Simulation summary

According to r2SCAN meta-GGA, LiPdCu (P4mm) has a ρ of 7.78 g cm⁻³, a decomposition energy ΔE_d (compound minus competing phases) of 59 meV per atom, a cohesive energy of 3.41 eV/atom and a DOS at E_F of 0.23 per eV per atom. At the r2SCAN meta-GGA level, Mg8Zr16N23Se (Pm) (spin-unpolarized) shows a ρ of 5.98 g cm⁻³, a cohesive energy of 6.21 eV/atom and a DOS at E_F of 0.185 per eV per atom.